Computed values

Within PBEsol+DMFT, Ca6VS8 in Fm-3m is found to have a largest persistent d-electron local moment in the paramagnet of 1.103 Bohr magnetons and a maximum instantaneous local moment of a d shell of 1.743 Bohr magnetons.